DFT results

With r²SCAN, we obtain for CdSrRb$_2$As$_2$ (space group P$\bar{4}$m2) a conduction-band effective mass of 0.14 m₀. Calculations on BaSeI (space group Immm) with r²SCAN yield a conduction-band effective mass of 0.85 m₀. Calculations on GaAl$_2$Sc$_3$N$_6$ (space group P3m1) with r²SCAN yield a conduction-band effective mass of 0.29 m₀. With r²SCAN, we obtain for ordered In$_{0.25}$Al$_{0.75}$P$_{0.5}$Sb$_{0.25}$As$_{0.25}$ (space group Amm2) a conduction-band effective mass of 0.29 m₀.